First-principles data

According to rev-vdW-DF2, acac ligand detachment from Ru(acac)3* to give Ru(acac)2* + acac* on Ru(0001) with H preadsorbed at 7.5 × 10¹⁴ atoms/cm² (1.59 nm² cell, acac: acetylacetonate) (remark: this method missed its lab check on clean surfaces' barriers; DFT didn't follow the whole path; the clean surface's value is doubtful) has a transition-state destabilisation relative to the clean surface, both energies referenced to the gas (positive = less stable) of 0.37 eV.
According to RPBE//rev-vdW-DF2, SiH4* → SiH3* + H* on Mo(110) precovered with 10.7 F/nm² (cell cross-section 1.12 nm^2) (remark: the layer has a lower arrangement that the search missed; the layer rearranges into a higher form than its reference, and a lower one may exist; the clean surface's value is doubtful; the top lies below the separated reactants or products) has a transition-state destabilisation relative to the clean surface, both energies referenced to the gas (positive = less stable) of 1.20 eV.